First-principles data

SiOCH model surface of methylated a-SiO2 (2.8 Si-CH3/nm², 1.4 OH/nm²), SiH3Cl adsorbed, 1.45 nm² cell
functional: transition-state theory on rev-vdW-DF2//r2SCAN+rVV10
remark: not checked against measurements; one patch of a glass that a learned potential made; the slab may have a lower form
Arrhenius activation energy of molecular desorption (250 °C): 0.31 eV
log10 of the rate constant of molecular desorption in s⁻¹ (150 °C): 11.6
log10 of the rate constant of molecular desorption in s⁻¹ (250 °C): 12.3
log10 of the rate constant of molecular desorption in s⁻¹ (350 °C): 12.7
log10 of the rate constant of molecular desorption in s⁻¹ (450 °C): 13.0

InGaZnO4 (amorphous), O atom (neighbours Ga at 1.81 Å (which has 3 O), Zn at 1.95 Å (4 O), In at 2.05 Å (5 O); 3.09 Å from the defect) at an O vacancy (charge +1; the missing O was bonded to 1 In, 2 Ga and 1 Zn; nearest metals Ga at 1.8 Å, Zn at 2.1 Å, In at 2.3 Å, Ga at 2.3 Å and Ga at 3.4 Å)
functional: HSE06 on r2SCAN geometries
remark: a learned potential made the glass; it may ionize in a larger cell; this form is never the stable one in HSE06
net s spin on the atom (in its PAW sphere): 0.007 electrons
net p spin on the atom (in its PAW sphere): 0.040 electrons